DFT results

[r2SCAN on HSE06 geometries] zircon-type ZrSiO₄, H interstitial (Hᵢ), charge 0, spin 1/2, about C1 symmetry, nucleus: O with 1 H at 0.99 Å, 1 Si at 1.69 Å and 2 Zr at 2.32 to 2.46 Å, 2.32 Å from the atom with the most spin (remark: this charge is never the stable one; in a test radical the isotropic part was over 25% off the all-electron value): isotropic ¹⁷O hyperfine coupling a = 0.41 MHz, axial ¹⁷O hyperfine coupling b (A∥ = a + 2b) = -0.90 MHz